gaseous Si(vinyl)F3, name: trifluoro(vinyl)silane
functional: G0W0@ωB97X-D3(BJ)//ωB97X-D3(BJ)
remark: not checked against measurements
binding energy of occupied level 12 (counted from the highest, with levels of like energy grouped): 20.7 eV
binding energy of occupied level 13 (counted from the highest, with levels of like energy grouped): 25.3 eV
binding energy of occupied level 14 (counted from the highest, with levels of like energy grouped): 37.7 eV
binding energy of occupied level 15 (counted from the highest, with levels of like energy grouped): 38.4 eV